Computed values

formula	case	method	remark	result
amorphous In-Zn oxide (In:Zn = 1:1)	O atom (bonded to 3 In and 1 Zn; 3.96 Å from the defect) at interstitial H (charge +1; as a hydroxyl; nearest metals In at 2.6 Å, In at 2.6 Å, In at 2.8 Å, Zn at 2.9 Å and Zn at 3.1 Å)	HSE06 on r2SCAN geometries	such values missed their lab check; a learned potential made the glass	¹⁷O quadrupolar coupling constant C_Q 2.81 MHz
cubic diamond (C)	pair made of interstitial H and the C self-interstitial, M<sub>tot</sub> = 0 μ_B at q = +1, M<sub>tot</sub> = 1 μ_B at q = 0	HSE06 hybrid DFT	such barriers missed their lab check, and real ones can be far lower	nonradiative hole capture barrier in the Marcus approximation, charge state 0 before capture 2.23 eV
CH3CHOH adsorbed on Ru(0001) precovered with 1.3 dmpd per nm²	1.59 nm² cell, dmpd: 2,4-dimethylpentadienyl	rev-vdW-DF2	this method missed its lab check on clean surfaces	E<sub>f</sub> [CH<sub>4</sub>(g)/H<sub>2</sub>O(g)/H<sub>2</sub>(g) reference] 1.36 eV
the reaction hfac* + NH3* → Hhfac* + NH2* on Rh(100)	Hhfac: hexafluoroacetylacetone (enol), hfac: hexafluoroacetylacetonate	RPBE//rev-vdW-DF2	a lower minimum lies just before the saddle	barrier height from the separately adsorbed reactants 0.88 eV